| Formula | Symmetry | Case | Method | Energy of substitution [eV] |
|---|---|---|---|---|
| Nb2MoCN2 | P3m1 | Sb substituting for Nb (next to 3 C and 3 N), 1 in 8 | DFT-PBEsol | 4.99 |
| TaNb2SiC4 | P3m1 | B substituting for C (next to 3 Nb and 1 Si), 1 in 16 | DFT-PBEsol | 0.70 |